First-principles data

[DFT (r2SCAN)] Sc6Ru5Pd (space group Immm): unscreened plasma energy of the conduction electrons = 5.76 eV, lowest principal unscreened plasma frequency = 5.21 eV, lowest volume plasmon energy Ep = 10.89 eV, solar absorptance αs (opaque) = 41 %, visible light transmittance of a 10 nm film = 35 %, hyperbolic bandwidth = 0.00 eV